Calculated properties

tantalum phosphide [I41md], Mn-on-Ta substitution (MnTa), 10% Mn / r2SCAN (remark: doubtful: the moment doesn't fit the electron count, so bands are partly filled on this k-mesh) / net spin moment of the cell 2.311 μB / largest spin moment on one atom 3.334 μB